First-principles data

Formula	Space group	Functional	Result
BaSnSeS	P63mc	r2SCAN with spin–orbit coupling	SOC-induced valence-band spin splitting 5 meV; conduction band spin-splitting energy 0.00 meV
monoclinic K<sub>5</sub>BaNbP<sub>4</sub>	Cc	r2SCAN with spin–orbit coupling	SOC-induced valence-band spin splitting 0.00 meV; VB spin-splitting coefficient α 0.06 eV Å; conduction band spin-splitting energy 3 meV
orthorhombic ordered Ga<sub>0.5</sub>Al<sub>0.5</sub>N	Pmc2<sub>1</sub>	r2SCAN with spin–orbit coupling	SOC-induced valence-band spin splitting 7 meV; VB spin-splitting coefficient α 0.21 eV Å; conduction band spin-splitting energy 0.00 meV
monoclinic SnGe<sub>2</sub>Se<sub>3</sub>	P2<sub>1</sub>/m	r2SCAN with spin–orbit coupling	SOC-induced valence-band spin splitting 0.00 meV; VB spin-splitting coefficient α 0.00 eV Å; conduction band spin-splitting energy 0.00 meV; spin-splitting coefficient α for conduction electrons 0.00 eV Å
trigonal NaScSnCl<sub>6</sub>	P-31c	r2SCAN with spin–orbit coupling	SOC-induced valence-band spin splitting 0.00 meV; VB spin-splitting coefficient α 0.00 eV Å; conduction band spin-splitting energy 0.00 meV; spin-splitting coefficient α for conduction electrons 0.00 eV Å
C15H9BrN2O	P-1	r2SCAN with spin–orbit coupling	SOC-induced valence-band spin splitting 0.00 meV; VB spin-splitting coefficient α 0.00 eV Å; conduction band spin-splitting energy 0.00 meV; spin-splitting coefficient α for conduction electrons 0.00 eV Å
monoclinic CsCeAgSe<sub>3</sub>	P2<sub>1</sub>/m	r2SCAN with spin–orbit coupling	SOC-induced valence-band spin splitting 0.00 meV; VB spin-splitting coefficient α 0.00 eV Å; conduction band spin-splitting energy 0.00 meV; spin-splitting coefficient α for conduction electrons 0.00 eV Å
HfZrSi2O8	I-4m2	r2SCAN with spin–orbit coupling	SOC-induced valence-band spin splitting 0.00 meV; conduction band spin-splitting energy 0.00 meV
monoclinic Ba<sub>2</sub>ThTiS<sub>6</sub>	C2/m	r2SCAN with spin–orbit coupling	SOC-induced valence-band spin splitting 0.00 meV; VB spin-splitting coefficient α 0.00 eV Å; conduction band spin-splitting energy 0.00 meV; spin-splitting coefficient α for conduction electrons 0.00 eV Å
orthorhombic CuScSnS<sub>3</sub>	Pnma	r2SCAN with spin–orbit coupling	SOC-induced valence-band spin splitting 0.00 meV; VB spin-splitting coefficient α 0.00 eV Å; conduction band spin-splitting energy 0.00 meV; spin-splitting coefficient α for conduction electrons 0.00 eV Å
rhombohedral CaZnPBr	R-3m	r2SCAN with spin–orbit coupling	SOC-induced valence-band spin splitting 0.00 meV; VB spin-splitting coefficient α 0.00 eV Å; conduction band spin-splitting energy 0.00 meV; spin-splitting coefficient α for conduction electrons 0.00 eV Å
C10H9N3OS	P-1	r2SCAN with spin–orbit coupling	SOC-induced valence-band spin splitting 0.00 meV; VB spin-splitting coefficient α 0.00 eV Å; conduction band spin-splitting energy 0.00 meV; spin-splitting coefficient α for conduction electrons 0.00 eV Å
RbKCu2F8	I-4	r2SCAN with spin–orbit coupling	SOC-induced valence-band spin splitting 40 meV; conduction band spin-splitting energy 0.00 meV
monoclinic Na<sub>3</sub>Ag(CO<sub>3</sub>)<sub>2</sub>	C2/m	r2SCAN with spin–orbit coupling	SOC-induced valence-band spin splitting 0.00 meV; VB spin-splitting coefficient α 0.00 eV Å; conduction band spin-splitting energy 0.00 meV; spin-splitting coefficient α for conduction electrons 0.00 eV Å
Tl3Sr2PaS6	C2/m	r2SCAN with spin–orbit coupling	SOC-induced valence-band spin splitting 0.00 meV; VB spin-splitting coefficient α 0.00 eV Å; conduction band spin-splitting energy 0.00 meV; spin-splitting coefficient α for conduction electrons 0.00 eV Å
monoclinic ordered Ba<sub>3</sub>Sb<sub>1.5</sub>As<sub>0.5</sub>	P2<sub>1</sub>/c	r2SCAN with spin–orbit coupling	SOC-induced valence-band spin splitting 0.00 meV; VB spin-splitting coefficient α 0.00 eV Å; conduction band spin-splitting energy 0.00 meV; spin-splitting coefficient α for conduction electrons 0.00 eV Å